At the PET-OMat-S (machine-learned potential) level, LaPtAlSi2 (I4mm) shows a bulk modulus B of 107 GPa.